Compound & Space group & System & Method & Remark & Result \\
\hline
Ga$_{2}$SeTe & P6$_{3}$mc, hexagonal & 2D form, 2 monolayers & revTPSS & - & effective mass of electrons 0.15 mₑ \\
GaAl2Sb3 & - & (11-20) film, about 9 Å thick ({110} on the underlying cubic axes), with Bi for the outermost Sb & HSE06@PBE & - & ionisation energy 4.6 eV \\
(100) N$_{4}$NaScZn$_{4}$ surface & P2/m, monoclinic & 5.8 Å thick & DFT (PBE) & - & CBM depth below vacuum 2.2 eV \\
(001) InN$_{2}$Y surface & I4$_{1}$/amd, tetragonal & 4.7 Å thick & DFT (PBE) & - & average nearest-neighbour interatomic distance 2.273 angstrom; separation of the film's two opposite outermost atomic planes 2.429 angstrom; closest atom–atom distance 2.261 angstrom \\
Mg2GeSiN4 & P21 & neutral Ge-on-Si antisite, 32-atom cell & PBE+D3(BJ) & - & calculated largest energy gap near the Fermi level 3.670 eV; calculated energy of the lowest unoccupied state relative to the highest occupied state 3.670 eV \\
Ga$_{3}$InN$_{4}$ & P6$_{3}$mc, hexagonal & neutral Ga$_\text{i}$, 48-atom supercell, referenced to the pure elements & DFT (r2SCAN) & - & defect formation energy 6.9 eV \\
Hf2Zr2S3Se5 & P3m1 & Cl substituting for Se (site 5 of 5), 6.67% Cl & PBE+D3(BJ) & doubtful: the moment doesn't fit the electron count, so bands are partly filled on this k-mesh & calculated energy of the lowest unoccupied state relative to the highest occupied state 0.000 eV \\
AlGaB4N6 & Pm & neutral N vacancy (site 3 of 6), 24-atom cell & DFT (r2SCAN) & doubtful: the result may have an error that comes from the set-up or the analysis & average outward movement of the atoms coordinating the defect site 0.124 angstrom \\
KAgO & I4/mmm & Mn substituting for Ag, 1 in 12 & DFT (PBEsol) & - & lattice parameter a 9.739 angstrom; length of lattice vector c 5.452 angstrom; mean dopant–neighbour distance over the 2 closest atoms 1.835 angstrom; change in cell volume per atom -0.106 % \\
Ga$_{4}$In$_{2}$P$_{3}$Sb$_{3}$ & Pmm2, orthorhombic & neutral Vac$_\text{Sb}$ (site 2 of 2), 24-atom simulation cell & DFT (r2SCAN) & - & average outward movement of the atoms coordinating the defect site -0.306 angstrom; maximum host-atom displacement 0.598 angstrom \\
(110) NiW surface & P4/mmm, tetragonal & 11.3 Å thick & PW91 & - & E$_{vac}$ − E$_{F}$ 3.9 eV \\
Si10GeCSn8 & P1 & - & DFT (PBE) & - & density 4.423 g/cm3; average nearest-neighbour interatomic distance 2.376 angstrom; lattice parameter a 7.111 angstrom; lattice parameter b 7.123 angstrom; length of lattice vector c 10.92 angstrom; average distance d$_{avg}$ from Ge to the 4 nearest atoms 2.531 angstrom \\
Hg4Cd4Se4TeS3 & Imm2 & - & DFT (PBE) & - & density 6.280 g/cm3; average nearest-neighbour interatomic distance 2.632 angstrom; lattice parameter a 8.756 angstrom; lattice parameter b 8.769 angstrom; length of lattice vector c 12.34 angstrom; average distance d$_{avg}$ from Te to the 4 nearest atoms 2.799 angstrom \\
CrPt$_{3}$Se$_{8}$ & P2/m, monoclinic & 2D form, 2 monolayers & hybrid DFT (HSE06) & - & magnetic moment per atom 0.2 μB per atom \\
CsH$_{6}$KMn & F-43m, cubic & - & DFT (PBEsol) & doubtful & m$_{h}$* (harmonic average over directions) 1.726 mₑ \\
Al$_{5}$Cu$_{3}$Ni$_{2}$ & P4/mmm, tetragonal & - & DFT (PBE) & - & lattice parameter a 2.938 angstrom; length of lattice vector c 14.81 angstrom; density 5.752 g/cm3; average nearest-neighbour interatomic distance 2.533 angstrom; closest atom–atom distance 2.498 angstrom \\
S$_{5}$Se$_{3}$W$_{4}$ & P3m1, trigonal & Ta$_\text{W}$ (site 4 of 4), 1 out of 12 & DFT (LDA) & doubtful & total spin moment per cell 0.002 μ_B; highest spin magnetic moment among all atomic sites 0.001 μ_B \\
Al$_{2}$GaInO$_{6}$ & P-3m1, trigonal & Sn$_\text{Al}$, 1 out of 8 & vdW-DF & - & calculated largest energy gap near the Fermi level 2.127 eV; calculated energy of the lowest unoccupied state relative to the highest occupied state 0.000 eV \\
CaO$_{4}$Zn$_{3}$ & R3m, rhombohedral & F$_\text{O}$ (site 2 of 4), F doping level: 25% & DFT (LDA) & doubtful & total spin moment per cell 0.000 μ_B; highest spin magnetic moment among all atomic sites 0.000 μ_B \\
Al$_{2}$MgS$_{2}$Se$_{2}$ & R-3m, rhombohedral & Au$_\text{Mg}$, biaxially strained by -2.4% in the ordered crystal's own (0001) plane, 1 out of 4 & PBE+D3(BJ) & - & ΔE$_{sub}$ 4.2 eV \\
germanium(IV) nitride (Ge$_{3}$N$_{4}$) & I-43d, cubic & - & DFT (LDA) & - & effective mass of electrons 0.25 mₑ \\
TaNbCoAl & F-43m & W substituting for Nb, 1 in 8 & DFT (PBEsol) & - & ΔE$_{sub}$ -0.1 eV \\
HfSe$_{4}$Zr & C2/m, monoclinic & 2D form, 1 monolayer & DFT (LDA) & - & calculated bandgap energy 0.3 eV \\
In$_{2}$SSe & R3m, rhombohedral & 2D form, 4 monolayers & HSE06@PBE & - & calculated bandgap energy 1.3 eV \\